formula	case	theory	remark	result
interface-adjacent O vacancy in the Al2O3/In0.5Ga0.5As(001) heterostructure with a cation-terminated In0.5Ga0.5As surface	5.8 Å into the amorphous Al2O3 from interface 1, the upper cation-terminated (001) face of In0.5Ga0.5As against Al2O3, total charge +1, reaction: H in the O vacancy → the vacancy + H on a nearby anion	HISS + transition-state theory with a kT/h prefactor	one path at one site in one model; not checked against measurements	log10(k_f/s⁻¹) with zero-point energy correction at 125 °C -19.1; log10(k_f/s⁻¹) with zero-point energy correction at 400 °C -5.8
a regular Si-O bond near the interface of SiO2 on the polar faces of GaN	1.3 Å into the amorphous SiO2 from interface 1, the Ga face, (0001), of GaN against SiO2, total charge 0, reaction: among the atoms of Si-O + H2, a step that breaks Ga-O and H-H and forms Ga-H and O-H	HISS + transition-state theory with a kT/h prefactor	one path at one site in one model; a more direct path may be much lower; not checked against measurements	log10(k_f/s⁻¹) with zero-point energy correction at 125 °C -21.9; log10(k_f/s⁻¹) with zero-point energy correction at 400 °C -7.4; base-10 logarithm of the reverse rate constant (s⁻¹) including zero-point energy at 125 °C -19.0; base-10 logarithm of the reverse rate constant (s⁻¹) including zero-point energy at 400 °C -5.7
Si dangling bond back-bonded to three C atoms near the interface of SiO2 on the polar (0001) and (000-1) faces of 4H-SiC	0.8 Å into the 4H-SiC from interface 1, the Si face, (0001), of 4H-SiC against SiO2, total charge +1, reaction: Si-H + H in a bond of the channel → bare Si + H2	HSE06 + transition-state theory with a kT/h prefactor	one path at one site in one model; the H2 is bound to the site; an end point may not be fully relaxed; this method missed its lab check	log10(k_f/s⁻¹) with zero-point energy correction at 125 °C 7.7; log10(k_f/s⁻¹) with zero-point energy correction at 400 °C 10.1; base-10 logarithm of the reverse rate constant (s⁻¹) including zero-point energy at 125 °C 1.7; base-10 logarithm of the reverse rate constant (s⁻¹) including zero-point energy at 400 °C 6.5
Si dangling bond back-bonded to three O atoms near the Si(001)/SiO2 interface, model 3	3.6 Å into the amorphous SiO2 from interface 2, total charge 0, reaction: Si-H + HF → Si-F + H2	HSE06 + transition-state theory with a kT/h prefactor	one path at one site in one model; more than one step, with one saddle converged; not checked against measurements	log10(k_f/s⁻¹) with zero-point energy correction at 125 °C -7.3; log10(k_f/s⁻¹) with zero-point energy correction at 400 °C 1.2; base-10 logarithm of the reverse rate constant (s⁻¹) including zero-point energy at 125 °C -20.3; base-10 logarithm of the reverse rate constant (s⁻¹) including zero-point energy at 400 °C -6.5